DFT results

crystal & symmetry & case & method & remark & result \\
\hline
BiSbSeTe$_{2}$ & R3m, no. 160 & 2D slab, 3-layer stack & PBE+D3(BJ) & doubtful & E$_{vac}$ − E$_{CBM}$ 4.6 eV \\
TiS$_{2}$ & P-3m1, no. 164 & - & PBE+D3(BJ) & - & D(E) averaged from about 0.4 eV below to about 0.4 eV above E$_{F}$ 0.213 states/eV per atom \\